DFT results

- amorphous In-Ga-Zn-O (In:Ga:Zn = 1:2:1), O atom (bonded to 2 Ga and 1 Zn at 1.84 to 2.14 Å), sample 6, generated by quenching, no defect introduced: r²SCAN (remark: such values missed their lab check; a learned potential made the glass; the sign means little, as η is near 1) ¹⁷O QCC (C_Q) -4.62 MHz, quadrupolar asymmetry parameter η<sub>Q</sub> 0.90
- self-trapped holes (a peroxide at charge +2) in amorphous Ga-Zn oxide (Ga:Zn = 1:5), location: within a few Å of O (VBM site), original bonds: Ga 1.89 Å, Zn 2.02 Å, Zn 2.08 Å, Zn 2.16 Å: HSE06 (relaxed in HSE06) (remark: a learned potential made the glass; not checked against measurements, and a related check on crystals missed; one site in one model) (2+/0) charge transition level below the CBM 1.52 eV, (2+/0) charge transition level above the VBM 1.08 eV
- hexagonal ruthenium (space group #194), interstitial carbon paired with off-centre substitutional fluorine on the ruthenium site, pair at 2.36 Å in a cell of 96 lattice sites, no bridging host atoms, 5 Ru in the first shell of C, 3 in that of F: PBEsol on rescaled r2SCAN geometries (remark: not checked against measurements; may include binding to the vacancy beside F; the interaction reaches far, so further shells and periodic images may matter) E<sub>bind</sub> (> 0 attractive, < 0 repulsive) 0.859 eV
- Bi on Ru's site in amorphous Ru80P20, mean over sites: r²SCAN (remark: not checked against measurements; a learned potential made the glass; some hops end in hardly any well; only 2 sites gave a value; sites were chosen for an easy hop of the host's atom) barrier to jump into a neighbouring Ru vacancy 0.48 eV
- orthorhombic hafnium oxide (space group #29), Ti–Al defect pair (Ti<sub>Hf</sub>–Al<sub>Hf</sub>), lowest-energy configuration for each charge state: HSE (remark: not checked against measurements) lowest principal value of the defect elastic dipole, q = -1, Fermi energy at the valence-band maximum (expansion positive) -15.6 eV, intermediate principal value of the elastic dipole tensor (positive = expansive) for charge state -1, Fermi level at the VBM -3.9 eV, maximum eigenvalue of the elastic dipole tensor P<sub>ij</sub> for q = -1 and E<sub>F</sub> = E<sub>VBM</sub> (positive = expansive) 0.6 eV
- the aqueous cleavage of the Ge-O bond of GeF3-OSi(OH)3 (a cluster model of a silicate of Ge) by H2O2 (keeping its O-O bond), 3 further explicit waters, etchant at 1 mol/L, associative path: ωB97M-V/SMD//B3LYP-D4 (remark: this method missed its lab check; counts from a minimum that may not be reached) Gibbs free energy of activation ΔG‡ at 25 °C for the greatest climb from the reactants or any previously reached minimum (whether or not on the path) 46.8 kJ mol⁻¹, common logarithm of the transition-state theory (TST) rate per bond per second in 1 molar etchant at 25 °C 4.6
- reaction Zr(C2H4)Cp2Cl* → ZrCp2Cl* + C2H4* on Al-terminated D023-ZrAl3(110): rev-vdW-DF2 (remark: this method puts whole depositions too far uphill) reaction energy for separately adsorbed reactants and products -0.50 eV
- anatase titanium dioxide (space group #141), N–F defect pair (N<sub>O</sub>–F<sub>O</sub>), charge +1, spin 1/2, about Cs symmetry, nucleus: Ti with 4 O at 1.85 to 1.93 Å, 1 N at 2.00 Å and 1 F at 2.26 Å, 2.0 Å from the atom with the most spin: HSE (remark: this charge is never the stable one) ⁴⁷Ti Fermi contact term a<sub>iso</sub> 4.91 MHz, dipolar hyperfine constant T for ⁴⁷Ti (A∥ = a<sub>iso</sub> + 2T) 0.26 MHz, ⁴⁷Ti quadrupolar coupling constant 37.9 MHz, electric field gradient asymmetry parameter 0.15, spin-up minus spin-down electron count in the atom's Voronoi cell -0.021 electrons, PAW-sphere s spin population of the atom -0.002 electrons
- intermediate in the gas-phase exchange of ligands between ScBr<sub>3</sub> and Ga(CH<sub>3</sub>)<sub>3</sub> to give Sc(CH<sub>3</sub>)Br<sub>2</sub> and Ga(CH<sub>3</sub>)<sub>2</sub>Br, on the singlet surface, new bonds made with the old ones still present: ωB97X-D3(BJ) d(Ga–Br) for the bond formed by the reaction 2.59 Å, MBO(Ga–Br) for the bond formed during the reaction 0.33
- Al<sub>2</sub>O<sub>3</sub>/4H-SiC(0001), O atom (bonded to 3 Al at 1.78 to 1.89 Å; 3.2 Å from the defect's centre; 2.8 Å into the amorphous Al2O3 from the interface at the Si face (0001) of 4H-SiC) at an O vacancy (charge 0; 2.9 Å into the amorphous Al2O3 from the interface at the Si face (0001) of 4H-SiC) in a stack: HSE (remark: one small model of the interface) q<sub>IAO</sub>(O) in the ground state -0.90 e
- reaction CoCp(CO)2* → CoCp(CO)* + CO* on Co/Si-terminated CoSi(100) precovered with 14.1 Si per nm², A = 1.56 nm²: RPBE//rev-vdW-DF2 (remark: the surface itself rearranges; only an estimate, as no saddle converged; the reactant is unbound in this method, so this means little) activation barrier relative to the adsorbed reactant 0.17 eV
- bare Rh(111), Br atom (bonded to Ti, and to Rh of the surface) of intact adsorbed TiBr4, coverage 1.01 per nm²: r2SCAN on r2SCAN+rVV10 geometries (remark: partly dissociated, with a bond stretched by over 18%) net Bader charge of the bromine atom in the ground state -0.49 e, Bader atomic charge q(Br) in the core-hole final state, hole charge counted 0.01 e, increase in the adsorbate's Bader electron population with the core hole (an overestimate of the charge transfer) 0.68
- HfZrO4 (space group Pc), Si on Hf's site, net spin 0 μB at charge 0 and 1 μB at charge -1, in a metastable form at charge -1: r²SCAN (remark: it has rearranged away from the named sites; from an extrapolated curve; such barriers missed their lab check, and real ones can be far lower) E<sub>b</sub>,n (classical, CC diagram, q = 0 before capture) 0.21 eV, Marcus barrier for conduction-band electron capture by the 0 charge state 0.22 eV
- bare GaN(10-10), Si atom (in Cl3Si; bonded to 3 Cl, and to N of the surface) of reacted SiCl4 (split into Cl3Si (on Ga and N) and Cl (on Ga)), coverage 1.01 per nm²: PBEsol ΔSCF on r2SCAN+rVV10 geometries (remark: not checked against measurements; other products may be lower) Si 2p3/2 XPS peak shift in binding energy, referenced to Si with 4 bonded Cl neighbours in SiCl<sub>4</sub> vapour -1.91 eV
- an As vacancy near the interface of Al2O3 on Ga-terminated GaAs(001), 4.7 Å into the GaAs from interface 1, the upper cation-terminated (001) face of GaAs against Al2O3, at a site bonded to 4 Ga: HISS (remark: one site in one model; the same calculation in HSE06 missed its lab check) E<sub>t</sub> − E<sub>v</sub> (+1/-1), GaAs 0.95 eV
- clean α-Al<sub>2</sub>O<sub>3</sub>(0001), surface O atom (bonded to 3 Al, and to Ti of the adsorbate; level with the adsorbate-free surface's top heavy atom; O-Al 1.83 to 2.09 Å, O-adsorbate Ti 1.98 Å; one of 2 alike) beside intact adsorbed TiI4, adsorbate coverage of 0.73 per nm²: r2SCAN on r2SCAN+rVV10 geometries (remark: partly dissociated, with a bond stretched by over 18%; at best metastable, as a reacted form is lower) net Bader charge of the oxygen atom in the ground state -1.52 e, Bader atomic charge q(O) in the core-hole final state, hole charge counted -0.94 e, peak-to-peak variation of the initial-state oxygen 1s shift among like atoms 0.16 eV
- one Pt adatom on free-standing monolayer 1H-MoS<sub>2</sub> with two S vacancies, one per face at the closest possible separation, under 4% biaxial tensile strain, in its adsorbed configuration: r2SCAN+rVV10 Bader partial charge of platinum -0.48 e, Hirshfeld spin moment of Pt 0.00 μ_B, spin moment of the whole cell (N↑ − N↓) 0.0 μ_B, r<sub>min</sub>(Pt–Mo) 2.60 Å
- hydroxylated monoclinic-phase ZrO<sub>2</sub>(-111) at 4.5 bridging OH per nm², reaction O-Ti(NMe2)3* + H2O → O-Ti(NMe2)2(OH)* + HNMe2 (co-reactant's ligand exchange; following O-H* + Ti(NMe2)4 → O-Ti(NMe2)3* + HNMe2; the grafted Ti is bonded to two O of the surface), simulation cell of area 1.33 nm²: r2SCAN+rVV10 final length of the Ti-O bond formed in the reaction 1.86 Å
- 4H-SiC(0001) with a single hydrogen atom chemisorbed on each first-layer Si atom, etch step (*C)3Si• + NF3(g) → (*C)3SiF + NF2(g) (the dangling bond taking F from NF3), in-plane cell area of 0.98 nm²: RPBE//r2SCAN+rVV10 (remark: not checked against measurements; on the hexagonally stacked one of this polytype's two terraces) reactant adsorption energy (negative if bound) 0.05 eV, reaction energy from separated reactants to separated products -3.66 eV, final-state energy relative to the separated reactants (products still adsorbed) -3.60 eV, E<sub>des</sub> of the gaseous product -0.06 eV
- O interstitial near the amorphous ZrO<sub>2</sub>/amorphous Al<sub>2</sub>O<sub>3</sub> interface, distance to interface 1 = 0.9 Å, in a-Al<sub>2</sub>O<sub>3</sub>, local coordination 2 Al + 1 Zr at q = +2, 3 Al at q = -2: HISS (remark: one site in one model; a metastable level in HSE06; not converged with the cell's size; its depth differs with its charge; the same calculation in HSE06 missed its lab check) Fermi level above the amorphous ZrO<sub>2</sub> VBM at which charge states -1 and -2 have equal formation energy 1.57 eV
- cubic boron nitride (space group #216), vacancy–S defect pair (Vac<sub>N</sub>–S<sub>N</sub>), charge +1, spin 1/2, about Cs symmetry, nucleus: B with 3 N at 1.54 to 1.66 Å and 1 B at 2.00 Å, 2.71 Å from the atom with the most spin: PBEsol on HSE06 geometries (remark: a lower, rearranged state exists) isotropic component of the boron-11 hyperfine interaction 69.0 MHz, axial part b of the boron-11 hyperfine tensor (where A∥ = a + 2b) 9.32 MHz, e²qQ/h for ¹¹B 0.74 MHz, spin-up minus spin-down electron count in the atom's Voronoi cell 0.111 electrons
- O interstitial near the amorphous HfO<sub>2</sub>/amorphous InGaZnO<sub>4</sub> interface, 1.1 Å into the amorphous HfO2 from interface 2, bonded to 1 Hf + 1 O + 1 Zn at charge +2, bonded to 3 Hf at charge -2: HSE (remark: one site in one model; a metastable level; this method missed its lab check) Fermi level above the amorphous InGaZnO<sub>4</sub> VBM at which charge states -1 and -2 have equal formation energy 1.86 eV, E<sub>C</sub> − E<sub>t</sub> (-1/-2, a-InGaZnO<sub>4</sub>) 0.76 eV, Fermi level above the amorphous HfO<sub>2</sub> VBM at which charge states -1 and -2 have equal formation energy 1.37 eV, E<sub>C</sub> − E<sub>t</sub> (-1/-2, a-HfO<sub>2</sub>) 4.19 eV
- reaction Hf(N(CH3)2)3(Cp)* → Hf(CH3NCH2)(N(CH3)2)2(Cp)* + H* on Si-terminated HfSi(210) (axes b < c < a): optB88-vdW//rev-vdW-DF2 (remark: the same calculation in rev-vdW-DF2 missed its lab check; DFT didn't follow the whole path) activation barrier relative to the adsorbed reactant 0.90 eV, E<sub>TS</sub> − E(gas-phase reactant) -0.86 eV
- compacted amorphous SiO<sub>2</sub>, reaction Si-O + NH3 → Si-NH2 + H-O of one molecule with one Si-O bond, average of 3 typical bonds: PBE0-D3(BJ) on r2SCAN+rVV10 geometries (remark: barely checked against measurements; the glass is a bond-switching model; probably about 0.2 eV too low, to judge by coupled cluster on molecules; at some sites the attacked bond doesn't fully break; at some sites a higher saddle may lie on the way) relative TS energy ΔE<sub>TS</sub> (w.r.t. the gas-phase reactant and guest-free glass) 2.44 eV
- Si dangling bond backed by two Si and one Ge near the SiO<sub>2</sub>/Si<sub>0.75</sub>Ge<sub>0.25</sub>(110) interface, with the Si<sub>0.75</sub>Ge<sub>0.25</sub> strained to Si, 0.8 Å into the Si0.75Ge0.25 from interface 2, total charge 0, reaction: Si-H → bare Si + H in a nearby bond: HISS + transition-state theory with a kT/h prefactor (remark: one path at one site in one model; more than one step, with one saddle converged; the same calculation in HSE06 missed its lab check) log10 k<sub>f</sub> (k<sub>f</sub> in s⁻¹, ZPE-corrected) at 125 °C -24.3, log10 k<sub>f</sub> (k<sub>f</sub> in s⁻¹, ZPE-corrected) at 400 °C -8.9
- amorphous In-Ga-Zn oxide (In:Ga:Zn = 5:1:3), O atom (bonded to 3 In and 1 Zn; to 4 In without the defect; 1.46 Å from the defect) at an O vacancy with one H 3.7 Å away (charge +1; as H on metal; the missing O was bonded to 3 In and 1 Zn; the metals nearest to the vacant site are Zn at 1.6 Å, In at 2.1 Å, In at 2.6 Å, Zn at 3.0 Å and In at 3.0 Å): HSE06 on r2SCAN geometries (remark: such values missed their lab check; a learned potential made the glass; the sign means little, as η is near 1) ¹⁷O QCC (C_Q) 3.22 MHz
- amorphous In-Ga-Zn oxide (In:Ga:Zn = 4:1:1), In atom (bonded to 5 O; 3.24 Å from the defect) at an O vacancy holding two H (charge 0; as two H on metals; the missing O was bonded to 3 In; nearest metals In at 2.1 Å, In at 2.2 Å, In at 2.2 Å, In at 3.0 Å and In at 3.4 Å): HSE06 on r2SCAN geometries (remark: such values missed their lab check, which had only other elements; a learned potential made the glass) nuclear quadrupole interaction constant C_Q(¹¹⁵In) 253 MHz
- a-GaZnO (Ga:Zn = 1:2), O atom (bonded to 1 Ga and 3 Zn; 3.30 Å from the defect) at an O vacancy (charge +2; the missing O was bonded to 3 Zn; nearest metals Zn at 1.8 Å, Zn at 1.9 Å, Ga at 3.0 Å, Ga at 3.1 Å and Ga at 3.2 Å): LAK on r2SCAN geometries (remark: such values missed their lab check; a learned potential made the glass; includes a lasting rearrangement of the glass) ¹⁷O QCC (C_Q) -1.88 MHz
- LiF(100), ligand transfer F* + Ti(NMe2)4 → NMe2* + TiF(NMe2)3, which hands NMe2 to a top Li atom (originally bonded to 5 F), 1.18 nm² cell: rev-vdW-DF2//r2SCAN+rVV10 (remark: not checked against measurements) adsorption energy before reaction (negative if bound) -0.39 eV, reaction energy from the separated reactants to the separated products 1.68 eV, E(adsorbed products) − E(separated reactants) 1.63 eV, energy to desorb the gaseous product 0.04 eV
- reaction W(CH3C(CH2)(CH3)N)((CH3)3CN)(N(CH3)2)2* → W((CH3)3CN)(N(CH3)2)2* + CH3C(CH2)(CH3)N* on W(110): harmonic transition-state theory on r2SCAN+rVV10//rev-vdW-DF2 (remark: the same calculation in rev-vdW-DF2 missed its lab check on barriers; the barrier may be far too high, as the top wasn't joined to the reactant; no saddle, as the path falls straight to the products) log10(k<sub>1</sub>/s⁻¹), forward step, T = 200 °C 7.4, log10(k<sub>1</sub>/s⁻¹), forward step, T = 300 °C 8.5, log10(k<sub>1</sub>/s⁻¹), forward step, T = 400 °C 9.2, log₁₀(k_−1/s⁻¹), reverse step, per site with θ = 1 for each reacting adsorbate, T = 300 °C -6.7
- wurtzite aluminum nitride (space group #186), Be–B defect pair (Be<sub>Al</sub>–B<sub>Al</sub>), lowest-energy configuration for each charge state: DD-r2SCAN (remark: not checked against measurements) P<sub>min</sub> (q = 0), lowest principal value of the elastic dipole tensor P<sub>ij</sub> (P > 0 for expansion) -18.0 eV, intermediate principal elastic dipole component, charge 0 (sign convention: positive = expansive) -16.3 eV, maximum eigenvalue of the elastic dipole tensor P<sub>ij</sub> for q = 0 (positive = expansive) -10.9 eV
- a-InZnO (In:Zn = 5:1), In atom (bonded to 4 O; 3.16 Å from the defect) at two interstitial H from a split H2 (charge 0; as one H on metal and a hydroxyl; the metals nearest to either H are In at 1.8 Å, Zn at 2.3 Å, Zn at 2.4 Å, In at 2.8 Å and In at 2.8 Å): r²SCAN (remark: not checked against measurements; a learned potential made the glass; with the core hole its sign may differ) initial-state In 1s core-level binding energy shift relative to the In average in the defect-free film 0.09 eV, initial-state contribution to the In 1s binding energy shift, referenced to the same atom with no defect present -0.07 eV